DFT results

silicon-I, F_{i}–O_{i} complex, charge +1, C1 but nearly Cs symmetry, local vibrational mode: the highest of 3, an asymmetric Si-O-Si stretch by r²SCAN -> share of the mode's kinetic energy (on the defect's O) 0.78, share of the mode's kinetic energy (on a Si 1.61 Å from the defect's O) 0.15, share of the mode's kinetic energy (on a Si 1.66 Å from the defect's O) 0.06, angle of the motion from a ⟨111⟩ direction (for the defect's O) 14 degrees
o-hafnium dioxide in Pca2_1, H_{i}–O_{i} complex, charge +1, at a 3-fold site of O, C1 symmetry, local vibrational mode: the highest of 4, mainly a stretch of O-H by r²SCAN (remark: the structure may be metastable in r2SCAN) -> share of the mode's kinetic energy (on the defect's H) 0.94, share of the mode's kinetic energy (on an O 0.97 Å from the defect's H) 0.06
4H-silicon carbide in P6_3mc, B_{Si}–F_{C} complex, 4H polytype, charge 0, Cs symmetry, local vibrational mode: the highest of 2, mostly of atoms other than the defect's B and F, in a phonon gap by r²SCAN -> share of the mode's kinetic energy (on a C 1.66 Å from the defect's B) 0.40, share of the mode's kinetic energy (on a nearby C) 0.07, share of the mode's kinetic energy (on a C 1.64 Å from the defect's B, the higher in share of 2 such) 0.05, share of the mode's kinetic energy (on a C 1.64 Å from the defect's B, the lower in share of 2 such) 0.04, share of the mode's kinetic energy (on the defect's B) 0.04
β-silicon nitride, O_{N}–Vac_{Si} complex, charge -3, Cs symmetry, local vibrational mode: the only one found about its light atoms, in a phonon gap by r²SCAN (remark: further local modes may be missing; may lie within the host's longitudinal optical band) -> share of the mode's kinetic energy (on a Si 1.63 Å from the defect's O) 0.23, share of the mode's kinetic energy (on a Si 1.62 Å from the defect's O) 0.21, share of the mode's kinetic energy (on the defect's O) 0.15
hexagonal gallium(III) nitride, point defect O_{i}, charge 0, Cs symmetry, local vibrational mode: the 2nd highest of 3, in a phonon gap by r²SCAN -> share of the mode's kinetic energy (on an N 1.46 Å from the defect's O) 0.58, share of the mode's kinetic energy (on the defect's O) 0.10, share of the mode's kinetic energy (on a nearby Ga, the higher in share of 2 such) 0.07, share of the mode's kinetic energy (on a nearby Ga, the lower in share of 2 such) 0.07, share of the mode's kinetic energy (on a Ga 1.95 Å from the defect's O) 0.06